* 4H-SiC [P63mc], interstitial O, 4H polytype, charge -1, spin 1/2, about Cs symmetry, nucleus: C with 4 Si at 1.89 to 1.90 Å, 3.52 Å from the atom with the most spin, mean of 2 alike: hybrid DFT (HSE06) (remark: this charge is never the stable one; probably depends on the cell's size) principal ¹³C hyperfine value (smallest in size) 40.6 MHz, principal ¹³C hyperfine value (middle in size) 40.8 MHz, principal ¹³C hyperfine value (largest in size) 41.1 MHz, core-polarization part of the isotropic ¹³C hyperfine coupling 1.19 MHz
* cubic diamond (carbon), B-vacancy complex (BC–VC), charge 0, spin 1/2, about Cs symmetry, nucleus: C with 4 C at 1.54 to 1.56 Å, 2.44 Å from the atom with the most spin, mean of 2 alike, the lower in isotropic coupling's size of 2 such: hybrid DFT (HSE06) (remark: may be spin-contaminated) principal ¹³C hyperfine value (smallest in size) 20.3 MHz, principal ¹³C hyperfine value (middle in size) 20.6 MHz, principal ¹³C hyperfine value (largest in size) 32.1 MHz, core-polarization part of the isotropic ¹³C hyperfine coupling -3.66 MHz